Computed values

1. zinc-blende GaAs (space group F-43m, No. 216), gallium–nitrogen defect pair (Ga_As–N_As), charge +1, spin 1/2, about C1 symmetry, nucleus: As with 4 Ga at 2.45 to 2.47 Å, 3.83 Å from the atom with the most spin: r²SCAN on HSE06 geometries (remark: the isotropic part lacks core polarization; in a test radical the isotropic part was over 25% off the all-electron value) isotropic ⁷⁵As hyperfine coupling a 36.3 MHz, axial ⁷⁵As hyperfine coupling b (A∥ = a + 2b) 17.1 MHz